First-principles data

| crystal | system | method | remark | result |
|---|---|---|---|---|
| gas-phase reaction Al(MeCp)I2 → Al(MeCp)I + I | - | PBE0-D3(BJ) | not checked against measurements | molar reaction enthalpy at 298 K 306.9 kJ mol⁻¹; entropy change of the reaction at 298 K and 1 bar 134 J/(mol K) |
| gas-phase reaction Sc(NMe2)3 → ScH(NMe2)2 + MeN=CH2 | - | ωB97M-V//PBE0-D3(BJ) | not checked against measurements | enthalpy change of the reaction at 298 K 188.7 kJ mol⁻¹; ΔrG (298 K, 1 bar) 137 kJ mol⁻¹; ΔrG (500 K, 1 bar) 99 kJ mol⁻¹; ΔrG (700 K, 1 bar) 62 kJ mol⁻¹ |
| gas-phase reaction Mo((CH3)3CN)2Cl2 → Mo((CH3)3CN)2Cl + Cl | - | CCSD(T)//PBE0-D3(BJ) | not checked against measurements | molar reaction enthalpy at 298 K 402.0 kJ mol⁻¹ |
| gas-phase reaction Si(NEtMe)(OMe)3 → Si(NHMe)(OMe)3 + C2H4 | - | ωB97M(2)//PBE0-D3(BJ) | not checked against measurements | enthalpy change of the reaction at 298 K 80.5 kJ mol⁻¹ |
| the gas-phase reaction MoCl4 + SiH4 → MoHCl3 + SiH3Cl | - | ωB97M-V//PBE0-D3(BJ) | not checked against measurements | enthalpy change of the reaction at 298 K 14.0 kJ mol⁻¹; ΔrG (298 K, 1 bar) 6 kJ mol⁻¹; ΔrG (500 K, 1 bar) -1 kJ mol⁻¹; ΔrG (700 K, 1 bar) -8 kJ mol⁻¹ |
| metathesis reaction TiBr4 + AlCl3 → TiBr3Cl + AlBrCl2 in the gas phase | - | PBE0-D3(BJ)//ωB97X-D3(BJ) | not checked against measurements | ΔH of reaction at 298 K 1.3 kJ mol⁻¹ |
| gas-phase reaction between MoO2Br2 and SiCl3 yielding MoO2Br and SiBrCl3 by abstraction | - | PBE0-D3(BJ)//ωB97X-D3(BJ) | the same calculation in ωB97M-V missed its lab check on transition metals' reaction enthalpies | ΔH of reaction at 298 K -23.5 kJ mol⁻¹ |
| gas-phase reaction Cu(dmap)2 + H2 → CuH(dmap) + Hdmap | dmap: 1-dimethylamino-2-propoxo | ωB97M(2)//PBE0-D3(BJ) | not checked against measurements | enthalpy change of the reaction at 298 K 130.3 kJ mol⁻¹ |
| gas-phase reaction Ti(OtBu)4 + H2 → TiH(OtBu)3 + tBuOH | - | ωB97M-V//PBE0-D3(BJ) | not checked against measurements | enthalpy change of the reaction at 298 K 139.3 kJ mol⁻¹; ΔrG (298 K, 1 bar) 122 kJ mol⁻¹; ΔrG (500 K, 1 bar) 108 kJ mol⁻¹; ΔrG (700 K, 1 bar) 95 kJ mol⁻¹ |
| gas-phase reaction RuO4 + Si(OH)(NH2)3 → RuO3(OSi(NH2)3)(OH) | second reactant: a molecular model of a silanol on nitride; surface modeled: silicon nitride | r2SCAN-D4//ωB97X-D3(BJ) | not checked against measurements; a species has a lower, rearranged form | ΔH of reaction at 298 K 71.0 kJ mol⁻¹ |
| gas-phase reaction GeH3(NEtMe) → GeH2 + HNEtMe | - | CCSD(T)//PBE0-D3(BJ) | not checked against measurements | enthalpy change of the reaction at 298 K 147.3 kJ mol⁻¹ |
| gas-phase addition pathway from MoO2I2 + CH3OH to MoO(CH3O)(OH)I2 | - | r2SCAN-D4//ωB97X-D3(BJ) | not checked against measurements | ΔH of reaction at 298 K -43.0 kJ mol⁻¹ |
| gas-phase reaction Ag(OtBu) → Ag(OH) + Me2C=CH2 | - | ωB97M-V//PBE0-D3(BJ) | not checked against measurements | enthalpy change of the reaction at 298 K 64.0 kJ mol⁻¹; ΔrG (298 K, 1 bar) 13 kJ mol⁻¹; ΔrG (500 K, 1 bar) -23 kJ mol⁻¹; ΔrG (700 K, 1 bar) -59 kJ mol⁻¹ |
| metathesis reaction SiH2I2 + Zn(C2H5)2 → SiHI2CH2CH3 + ZnH(C2H5) in the gas phase | - | CCSD(T)//ωB97X-D3(BJ) | not checked against measurements | ΔH of reaction at 298 K -34.9 kJ mol⁻¹ |
| gas-phase abstraction Pt(MeCp)(CH3)3 + NH2 → Pt(MeCp)(CH2)(CH3)2 + NH3 | - | PW6B95-D3(BJ)//ωB97X-D3(BJ) | the same calculation in ωB97M-V missed its lab check on transition metals' reaction enthalpies | ΔH of reaction at 298 K -31.0 kJ mol⁻¹ |
| gas-phase ligand-exchange reaction MoCl4 + SiH3N(CH3)2 → Mo(N(CH3)2)Cl3 + SiH3Cl | - | r2SCAN-D4//ωB97X-D3(BJ) | not checked against measurements | ΔH of reaction at 298 K -29.1 kJ mol⁻¹ |
| gas-phase reaction SiH2I2 → SiH2I + I | - | r2SCAN+rVV10//PBE0-D3(BJ) | not checked against measurements | molar reaction enthalpy at 298 K 286.8 kJ mol⁻¹ |
| the gas-phase reaction HfI4 + SiH3NHSiH3 → Hf(N(SiH3)2)I3 + HI | second reactant: a molecular model of an imide bridge; surface modeled: silicon nitride | r2SCAN-D4//ωB97X-D3(BJ) | not checked against measurements; the new group bends back onto the metal, which a surface may not allow | ΔH of reaction at 298 K 39.4 kJ mol⁻¹ |
| gas-phase reaction cyclo[CH(CH3)CH2CH2CH2CH2] → cyclo[C(CH3)CH2CH2CH2CH] + H2 | - | ωB97M-V//PBE0-D3(BJ) | not checked against measurements | molar reaction enthalpy at 298 K 107.6 kJ mol⁻¹ |
| gas-phase reaction SiClF3 → SiF3 + Cl | - | ωB97M-V//PBE0-D3(BJ) | - | molar reaction enthalpy at 298 K 497.4 kJ mol⁻¹ |
| gas-phase reaction AlCl2(NEt2) → AlCl2(NHEt) + C2H4 | - | PBE0-D3(BJ) | not checked against measurements | enthalpy change of the reaction at 298 K 85.7 kJ mol⁻¹; ΔrS(298 K, 1 bar) 172 J/(mol K) |
| Rh(acac) + HCl → RhH(acac)Cl (oxidative addition, gas phase) | acac: acetylacetonate | PBE0-D3(BJ)//ωB97X-D3(BJ) | the same calculation in ωB97M-V missed its lab check on transition metals' reaction enthalpies; a ground state's spin is unsure | ΔH of reaction at 298 K -159.4 kJ mol⁻¹ |
| gas-phase oxidative addition MoCp(CO)(NO) + CH4 → MoH(CH3)Cp(CO)(NO) | - | PBE0-D3(BJ)//ωB97X-D3(BJ) (ωB97X-V for some structures) | the same calculation in ωB97M-V missed its lab check on transition metals' reaction enthalpies | ΔH of reaction at 298 K -35.8 kJ mol⁻¹ |
| bimolecular gas-phase insertion step SiCl2 + In(CH3)3 → In(SiCl2CH3)(CH3)2 | - | PBE0-D3(BJ)//ωB97X-D3(BJ) | - | ΔH of reaction at 298 K -214.5 kJ mol⁻¹ |
| the gas-phase reaction Al(CH3CH(CH2)CH3)2Cl → Al(CH3CH(CH2)CH3)Cl + CH3CH(CH2)CH3 | - | PBE0-D3(BJ) | not checked against measurements | molar reaction enthalpy at 298 K 311.5 kJ mol⁻¹; entropy change of the reaction at 298 K and 1 bar 199 J/(mol K) |
| the gas-phase reaction SiCl3(CH2CH2CH3) + Si(O)(OSiH3)3 → SiCl3(CH2CHCH3) + Si(OH)(OSiH3)3 | second reactant: a molecular model of a non-bridging oxygen, which is an Si-O radical; surface modeled: silica | PW6B95-D3(BJ)//ωB97X-D3(BJ) | not checked against measurements | ΔH of reaction at 298 K -103.5 kJ mol⁻¹ |
| metathesis reaction AlF3 + SiCl4 → AlClF2 + SiCl3F in the gas phase | - | ωB97M-V//ωB97X-D3(BJ) | not checked against measurements | ΔH of reaction at 298 K -29.5 kJ mol⁻¹; reaction Gibbs energy ΔrG at 100 °C and 1 bar -37.6 kJ mol⁻¹; reaction Gibbs energy ΔrG at 200 °C and 1 bar -39.8 kJ mol⁻¹; reaction Gibbs energy ΔrG at 300 °C and 1 bar -41.9 kJ mol⁻¹; reaction Gibbs energy ΔrG at 400 °C and 1 bar -44.1 kJ mol⁻¹ |
| gas-phase oxidative addition Rh(acac)(cod) + NH3 → RhH(acac)(NH2)(cod) | acac: acetylacetonate, cod: 1,5-cyclooctadiene | ωB97M-V//ωB97X-D3(BJ) | this method missed its lab check on transition metals' reaction enthalpies; a species has a lower, rearranged form | ΔH of reaction at 298 K 116.8 kJ mol⁻¹; reaction Gibbs energy ΔrG at 100 °C and 1 bar 171.6 kJ mol⁻¹; reaction Gibbs energy ΔrG at 200 °C and 1 bar 186.3 kJ mol⁻¹; reaction Gibbs energy ΔrG at 300 °C and 1 bar 200.9 kJ mol⁻¹; reaction Gibbs energy ΔrG at 400 °C and 1 bar 215.3 kJ mol⁻¹ |
| protonolysis reaction BBr3(g) + HCl(g) → BBr2Cl(g) + HBr(g) | - | PW6B95-D3(BJ)//ωB97X-D3(BJ) | - | ΔH of reaction at 298 K -11.1 kJ mol⁻¹ |
| gas-phase reaction Ni(PF3)4 → Ni(PF3)3 + PF3 | - | r2SCAN+rVV10//PBE0-D3(BJ) | the same calculation in ωB97M-V missed its lab check | molar reaction enthalpy at 298 K 176.8 kJ mol⁻¹ |
| gas-phase addition pathway from MoO2Cl2 + SiH4 to MoO(SiH3)(OH)Cl2 | - | PBE0-D3(BJ)//ωB97X-D3(BJ) | not checked against measurements | ΔH of reaction at 298 K 31.7 kJ mol⁻¹ |
| metathesis reaction Zn(C2H5)2 + AlH3 → ZnH(C2H5) + AlH2(C2H5) in the gas phase | - | r2SCAN-D4//ωB97X-D3(BJ) | not checked against measurements | ΔH of reaction at 298 K -20.3 kJ mol⁻¹ |